According to HSE06 on r2SCAN geometries, an O atom (neighbours Ga at 1.91 Å (which has 3 O), Zn at 1.95 Å (3 O), Zn at 2.06 Å (4 O), Zn at 2.14 Å (4 O); 2.7 Å from the defect) at an O vacancy (charge +1; the missing O was bonded to 2 Ga and 3 Zn; nearest metals Ga at 1.6 Å, Zn at 2.3 Å, Zn at 2.4 Å, Ga at 2.4 Å and Zn at 2.4 Å) in InGaZnO4 (amorphous, low density, 5.53 g/cm³) (remark: a learned potential made the glass; this form is never the stable one in HSE06) has a N_s↑ − N_s↓ in the atom's PAW sphere of 0.010 electrons and a p-electron spin moment of the atom within its PAW sphere of 0.065 electrons.